At the PET-MAD-S 1.6 (machine-learned potential) level, GaIn2PAs2 (I-4m2) shows an elastic stiffness constant C44 of 41.71 GPa. At the PBEsol level, Ag1 Ga1 Se1 Te1 (Fmmm, orthorhombic) (on the lattice of InGaSeTe) shows a calculated energy band gap of 0.00 eV. According to optB88-vdW, CdGe2SnTe5 (P3m1) (on the lattice of CuGe2SnTe5) has a calculated energy band gap of 0.00 eV. According to PBEsol, matlockite-type SrFBr has a low-frequency dielectric constant of 9.0. According to PBE, PtNi7Si8 (Cm) (at 7.5 GPa) has a calculated energy band gap of 0.00 eV. At the GW (G0W0 from PBE) level, elpasolite Cs2NaBiF6 (Fm-3m) shows a calculated energy band gap of 7.74 eV. According to rigid-ion Morse (force field), Ba2 O6 Sn1 Ti1 (Fm-3m, cubic) (+1% uniaxial strain along [001]) has an atomic volume of 13.4 Å3/atom. At the PET-MAD-S 1.6 (machine-learned potential) level, As1 B2 In1 Sb2 (I-4m2, tetragonal) shows an atomic volume of 22.0 Å3/atom. At the PBE level, Co1 Mo1 Ru1 Ta1 (Pmmm, orthorhombic) shows a calculated energy band gap of 0.00 eV. At the PBEsol level, La2RuAlO6 (P4/mmm) shows an average DOS within approximately ±0.2 eV of the Fermi level of 0.358 states/eV per atom. At the PBEsol level, Al1 Ga1 N4 Sc2 (Pmmm, orthorhombic) (at 5 GPa) shows a lattice constant a of 3.040 Å, a cell length b of 4.314 Å, a c of 6.087 Å, a ρ_calc of 5.047 g/cm3, a ⟨d_NN⟩ of 2.132 Å and a mean distance d_avg of the 6 nearest atoms from the Ga site of 2.186 Å. At the PBEsol level, Hf2 Nb1 O8 Ti1 (P-42m, tetragonal) (-0.75% biaxial strain in the (001) plane) (remark: doubtful: the cell may not be fully relaxed) shows a c of 4.982 Å, a shortest Ti nearest-neighbour distance of 1.861 Å and a distance from Ti to its farthest first-shell neighbor of 1.861 Å.